LaMgBi₂ in I4/mmm
functional: hybrid DFT (HSE06)
calculated E_gap: 0.00 eV

Hf₂ZnO in Cmcm
functional: N12
calculated E_gap: 0.00 eV

SrPtGa₂Si in I4mm, under 7.5 GPa
functional: DFT (r2SCAN)
calculated E_gap: 0.00 eV

L10 TiRh, under uniaxial strain of -3% in the [001] direction
functional: HSE12s
calculated E_gap: 0.00 eV
expt.: unstrained TiRh (phase not stated): band gap 0 eV (a metal, no gap)

Ca₂Au₄AgSn₃ in P4̄m2
functional: hybrid DFT (HSE06)
calculated E_gap: 0.00 eV

UPt₂In in I4/mmm, +1% (001) biaxial strain
functional: HISS
calculated E_gap: 0.00 eV

MnTcF₆ in Fm3̄m, ferromagnetic
functional: r²SCAN0
calculated E_gap: 5.26 eV

ScTaS₄ in P2/m, +0.8% (100) biaxial strain
functional: MGGAC
calculated E_gap: 0.66 eV

Ca2Pb3O8 in C2/m
functional: DD-RSH-CAM
calculated E_gap: 3.55 eV

Nb₂Mo₂AgCu₃ in P4mm, +0.8% (001) biaxial strain
functional: AM05
calculated E_gap: 0.00 eV

Ti₃Te₄ in R3̄m
functional: DFT (r2SCAN)
calculated E_gap: 0.00 eV

Cr4Ru in I4/m, -3% biaxial strain in the (100) plane
functional: OFR2
calculated E_gap: 0.00 eV